Calculated properties

In2O3 (amorphous), O atom (bonded to 4 In; 2.91 Å from the defect) at interstitial H (charge -1; as a hydroxyl; nearest metals In at 2.6 Å, In at 2.7 Å, In at 2.7 Å, In at 2.8 Å and In at 2.9 Å) | LAK on r2SCAN geometries (remark: such values missed their lab check; a learned potential made the glass; it may ionize in a larger cell; metals trap two of the electrons, and in HSE06 such forms are almost never as stable as charge +1; includes a lasting rearrangement of the glass) | ¹⁷O NMR quadrupolar coupling parameter C_Q -2.66 MHz